Calculated properties

formula  system  theory  remark  quadrupole coupling C_Q of ¹⁷O [MHz]
amorphous-phase InGaZnO4  O atom (bonded to 1 In, 1 Ga and 2 Zn; 3.04 Å from the defect) at interstitial H (charge -1; as a hydroxyl; nearest metals Ga at 2.3 Å, Ga at 2.5 Å, Zn at 2.8 Å, In at 2.9 Å and In at 3.0 Å)  HSE06 on r2SCAN geometries  such values missed their lab check; a learned potential made the glass; it may ionize in a larger cell; metals trap two of the electrons, and in HSE06 such forms are almost never as stable as charge +1; includes a lasting rearrangement of the glass  4.10